Computed values

formula, symmetry, method, result
SrCaCoO4, No. 2, hybrid DFT (HSE06), calculated lowest direct bandgap 3.17 eV
Mn2SnS4, Cmmm, hybrid DFT (HSE06), calculated lowest direct bandgap 1.95 eV; calculated Eg^SOC 1.44 eV
Sr2Ag2BiSb, No. 187, hybrid DFT (HSE06), calculated lowest direct bandgap 0.21 eV; calculated Eg^SOC 0.00 eV
AuGa5Te8, No. 111, hybrid DFT (HSE06), calculated lowest direct bandgap 0.99 eV; calculated Eg^SOC 0.73 eV; calculated minimum direct band gap with spin-orbit coupling 0.76 eV
Zr2I3Br3, No. 189, r²SCAN+rVV10, calculated lowest direct bandgap 0.51 eV; calculated Eg^SOC 0.28 eV
CdInGaTe2Se2, No. 5, hybrid DFT (HSE06), calculated lowest direct bandgap 1.80 eV; calculated Eg^SOC 1.62 eV; calculated minimum direct band gap with spin-orbit coupling 1.62 eV
Ag9BS6, No. 1, hybrid DFT (HSE06), calculated lowest direct bandgap 1.23 eV; calculated Eg^SOC 1.17 eV
C18H10Cl2O2, No. 2, hybrid DFT (HSE06), calculated lowest direct bandgap 2.91 eV; calculated Eg^SOC 2.91 eV
K2EuTa5O15, No. 55, hybrid DFT (HSE06), calculated lowest direct bandgap 2.37 eV
Sr2GdWO6, C2/m, r²SCAN+U, calculated lowest direct bandgap 1.39 eV; calculated Eg^SOC 1.27 eV
RbLi2BiI6, No. 148, r²SCAN+rVV10, calculated lowest direct bandgap 3.40 eV; calculated Eg^SOC 2.18 eV
ZnGaF5, No. 71, DFT (r2SCAN), calculated lowest direct bandgap 5.14 eV